First-principles data

| Compound | Space group | System | Theory | Atomic volume [A^3/atom] |
|---|---|---|---|---|
| YSc$_2$Pd$_3$ | No. 123 | pressure: 5 GPa | PBEsol | 18 |